We ran r2SCAN meta-GGA on an O atom (neighbours Ga at 1.80 Å (which has 4 O), Zn at 1.92 Å (4 O), Zn at 1.94 Å (2 O); 2.68 Å from the defect) at an O vacancy (charge 0; the missing O was bonded to 1 Ga and 2 Zn; nearest metals Zn at 1.4 Å, Zn at 1.6 Å, Ga at 1.6 Å, Zn at 3.5 Å and Ga at 3.6 Å) in low-density a-InGaZnO4 model with ρ = 5.24 g·cm⁻³ (remark: not checked against measurements; a learned potential made the glass; with the core hole its sign may differ) and found that its O 1s BE shift (initial state only) vs. mean O BE of the defect-free film is -0.14 eV and its initial-state contribution to the O 1s binding energy shift, referenced to the same atom with no defect present is 0.23 eV.